Simulation summary

rubidium copper selenide RbCu4Se3 (space group P4/mmm)
functional: r²SCAN+rVV10
contrast of the reflectance between polarisations at 633 nm: 0 points
redness a* less yellowness b*: -2.5

Ba3Ta4O12 (space group Im-3m), wavelength: 633, thickness: 10
functional: GGA-PBEsol
contrast of the reflectance between polarisations at 633 nm: 0 points
redness a* less yellowness b*: 17.5

Sr-Ca-Ag compound SrCaAg (space group P21/c)
functional: r2SCAN meta-GGA
contrast of the reflectance between polarisations at 633 nm: 6 points
mean ε2 of the transitions between bands from 800 to 2500 nm: 31.5
mean absorption of a small sphere in water from 700 to 1350 nm: 5.1 μm² per μm³
mean absorption of a small sphere in water from 400 to 700 nm: 64.7 μm² per μm³

niobium molybdenum selenide NbMoSe4 (space group P-6m2)
functional: r2SCAN meta-GGA
contrast of the reflectance between polarisations at 633 nm: 7 points

calcium ruthenium oxide CaRuO3 (space group Pnma), wavelength: 633, thickness: 10
functional: r2SCAN meta-GGA
contrast of the reflectance between polarisations at 633 nm: 2 points

magnesium zirconium nitride MgZr2N3 (space group Immm)
functional: r2SCAN meta-GGA
contrast of the reflectance between polarisations at 633 nm: 72 points
mean ε2 of the transitions between bands from 800 to 2500 nm: 0.7
mean absorption of a small sphere in water from 700 to 1350 nm: 19.8 μm² per μm³
mean absorption of a small sphere in water from 400 to 700 nm: 16.6 μm² per μm³

Cu-Zn compound Cu7Zn9 (space group Pm-3m), wavelength: 633, thickness: 10
functional: r2SCAN meta-GGA
contrast of the reflectance between polarisations at 633 nm: 0 points
redness a* less yellowness b*: -14.8

calcium bismuth oxide CaBi3O6 (space group R-3)
functional: r2SCAN meta-GGA
contrast of the reflectance between polarisations at 633 nm: 6 points
redness a* less yellowness b*: -2.7